Simulation summary

PET-OMat-S (machine-learned potential) predicts that PtZnGa [#189] has a softest optical mode frequency at q = 0 (negative if unstable) of 72.83 cm-1.

HSE06 predicts that In4AlGaP2As4 [#8] (under biaxial strain of +1.5% in the (001) plane) has a softest optical mode frequency at q = 0 (negative if unstable) of 49.65 cm-1.

PET-OMat-S (machine-learned potential) predicts that K2PtS2 [#36] has a softest optical mode frequency at q = 0 (negative if unstable) of 17.92 cm-1.

r²SCAN predicts that akimotoite (magnesium metasilicate) [#148] has a softest optical mode frequency at q = 0 (negative if unstable) of 293.2 cm-1, a lattice thermal conductivity (κxx + κyy + κzz)/3 at 300 K of 25.70 W m⁻¹ K⁻¹, a phonon thermal conductivity perpendicular to the c-axis at 300 K of 28.27 W m⁻¹ K⁻¹, a c-axis phonon thermal conductivity κph at T = 300 K of 20.56 W m⁻¹ K⁻¹ and an average lattice thermal conductivity of the isotopically pure crystal at 300 K of 26.21 W m⁻¹ K⁻¹. Experiment gives MgSiO3 (enstatite, Pbca) a thermal conductivity of 4.5 W/(m K) (298 K, average of literature measurements, mostly 20-35 C) and a thermal conductivity of 4.34 W/(m K) (293 K).

r²SCAN gives KNbTe2 [#194] a softest optical mode frequency at q = 0 (negative if unstable) of 31.27 cm-1, a lattice thermal conductivity (κxx + κyy + κzz)/3 at 300 K of 5.297 W m⁻¹ K⁻¹, a phonon thermal conductivity perpendicular to the c-axis at 300 K of 6.295 W m⁻¹ K⁻¹, a c-axis phonon thermal conductivity κph at T = 300 K of 3.301 W m⁻¹ K⁻¹ and an average lattice thermal conductivity of the isotopically pure crystal at 300 K of 5.435 W m⁻¹ K⁻¹.

PBEsol gives ordered Ga0.25Al0.75As0.25Sb0.75 [#160] (uniaxially strained by +3% along [1-100], zero transverse strain) a softest optical mode frequency at q = 0 (negative if unstable) of 39.83 cm-1.

MACE-MPA-0 (machine-learned potential) predicts that PtRhCu2 [Fm-3m] has a softest optical mode frequency at q = 0 (negative if unstable) of 127.9 cm-1.

PBEsol+D3(BJ) gives CaIn3 [#221] a softest optical mode frequency at q = 0 (negative if unstable) of 85.12 cm-1.

GFN1-xTB (tight binding) gives ordered In0.2Al0.8P0.6As0.4 [#160] a softest optical mode frequency at q = 0 (negative if unstable) of 25.20 cm-1.

vdW-DF-cx predicts that strontium dicarbide (SrC2) [#136] has a softest optical mode frequency at q = 0 (negative if unstable) of -86.11 cm-1.

PBEsol predicts that NaLi2BrI2 [#139] (at a pressure of 3 GPa) has a softest optical mode frequency at q = 0 (negative if unstable) of 45.33 cm-1, a mean clamped-ion dielectric constant of 4.077, an orientationally averaged refractive index in the long-wavelength limit of 2.019 and a signed birefringence (nε − nω) of -0.028.

r²SCAN gives CoGaGe [F-43m] a softest optical mode frequency at q = 0 (negative if unstable) of 179.6 cm-1.

PBEsol predicts that RbNaLiAs [#160] has a softest optical mode frequency at q = 0 (negative if unstable) of 61.30 cm-1.

PET-MAD-S 1.6+D3(BJ) (machine-learned potential) predicts that strontium thioindate (SrIn2S4) [#97] has a softest optical mode frequency at q = 0 (negative if unstable) of 59.39 cm-1.

PBEsol predicts that BeAg2GeS4 [I-4] has a softest optical mode frequency at q = 0 (negative if unstable) of 35.80 cm-1, a mean clamped-ion dielectric constant of 7.847, a lattice thermal conductivity (κxx + κyy + κzz)/3 at 300 K of 1.373 W m⁻¹ K⁻¹, a phonon thermal conductivity perpendicular to the c-axis at 300 K of 1.511 W m⁻¹ K⁻¹, a c-axis phonon thermal conductivity κph at T = 300 K of 1.097 W m⁻¹ K⁻¹ and an average lattice thermal conductivity of the isotopically pure crystal at 300 K of 1.379 W m⁻¹ K⁻¹.

HISS predicts that BaScSiF [P4/nmm] (+1.5% biaxial strain in the (100) plane, other dimensions held) has a softest optical mode frequency at q = 0 (negative if unstable) of 53.85 cm-1.

PBEsol predicts that FeNi2Te4 [#12] (under biaxial strain of +2% in the (001) plane) has a softest optical mode frequency at q = 0 (negative if unstable) of 53.85 cm-1.

HSE06 predicts that In2Al2NAs3 [P-4m2] has a softest optical mode frequency at q = 0 (negative if unstable) of 62.80 cm-1.

N12 gives ordered Mg0.5Zn0.5S [#166] a softest optical mode frequency at q = 0 (negative if unstable) of 81.75 cm-1.

PBEsol predicts that TiAgB [#63] (under biaxial strain of +2.4% in the (100) plane) has a softest optical mode frequency at q = 0 (negative if unstable) of 141.9 cm-1.

GFN1-xTB (tight binding) predicts that B2NP [P-4m2] (+3% biaxial strain in the (110) plane) has a softest optical mode frequency at q = 0 (negative if unstable) of 229.7 cm-1.

r²SCAN predicts that Al3NAs2 [#119] (under biaxial strain of +1.5% in the (001) plane) has a softest optical mode frequency at q = 0 (negative if unstable) of 97.43 cm-1, a lattice thermal conductivity (κxx + κyy + κzz)/3 at 300 K of 19.86 W m⁻¹ K⁻¹, a phonon thermal conductivity perpendicular to the c-axis at 300 K of 22.61 W m⁻¹ K⁻¹ and an average lattice thermal conductivity of the isotopically pure crystal at 300 K of 19.86 W m⁻¹ K⁻¹.

PBEsol predicts that HgAl4As4S [#160] (with the lattice vectors of HgGa4As4S) has a softest optical mode frequency at q = 0 (negative if unstable) of 27.39 cm-1.

PBEsol predicts that HgMg3Te4 [Amm2] (+2% uniaxial strain along [001], other dimensions held) has a softest optical mode frequency at q = 0 (negative if unstable) of 24.45 cm-1.